First-principles data

| Crystal | System | Method | Remark | Result |
|---|---|---|---|---|
| WO3(001) on an Y2Ti2O7(100) substrate | - | r²SCAN+rVV10 | - | work of interfacial separation 0.90 J m-2; minimum atom–atom distance between film and substrate 2.02 angstrom; potential step due to the interface dipole 0.77 eV |
| MgSiAs2(110) covered by AgAlS2(110) | - | r²SCAN+rVV10 | not checked against measurements | band offset VBM(film) − VBM(substrate) -0.92 eV; band offset CBM(film) − CBM(substrate) 0.15 eV |
| interface between RuAl(110) and YAlO3(001) (orthorhombic perovskite structure) | - | r²SCAN+rVV10 | - | interface distance d_int 1.74 angstrom |
| Ru3Pd/a-Al2O3 gate stack | - | r2SCAN | a learned potential made the glass; this method failed a lab check: effective work function on HfO₂ | Φm,eff 4.682 eV |
| VNi2 contact to Si(111) | - | r²SCAN with HSE06 band edges | this method failed its lab check | ΦBn 0.54 eV; ΦBp 0.58 eV |
| substitutional As on the Ge site at the NiGe(010)/Ge(001) interface | 0.78×10¹⁴ cm⁻² | r2SCAN | the Fermi level reaches a band edge; an idealized interface; this method failed its lab check | change in n-type Schottky barrier height (doped − undoped) -0.01 eV |
| ScGa2 contact to Si(111) | - | r²SCAN with HSE06 band edges | this method failed its lab check | ΦBn 0.30 eV; ΦBp 0.82 eV |
| CuInS2(110) on an orthorhombic perovskite BaTiO3(010) substrate | - | r²SCAN+rVV10 | - | work of interfacial separation 1.23 J m-2; minimum atom–atom distance between film and substrate 2.27 angstrom; potential step due to the interface dipole 1.22 eV |
| P21/c MoO2(010) on P6/mmm LaZn5(0001) | - | r²SCAN+rVV10 | - | work of interfacial separation 1.93 J m-2; minimum atom–atom distance between film and substrate 1.95 angstrom; CPD 1.49 eV |
| Fm-3m ZrC(100) on R3m BaTiO3(11-20) | - | r²SCAN+rVV10 with HSE06 band edges | this method failed a lab check: a barrier's change between two metals on one substrate | ΦBn 0.23 eV; ΦBp 3.43 eV |
| Cu3Sn(100) contact to Sr3P2O8(0001) | - | r²SCAN+rVV10 with HSE06 band edges | this method failed a lab check: a barrier's change between two metals on one substrate | ΦBn 4.94 eV; ΦBp 2.59 eV |
| P42/n Hf3Ge(100) on P4/nmm SnO(001) | - | r²SCAN+rVV10 | this method failed a lab check: work of separation | work of interfacial separation 1.68 J m-2 |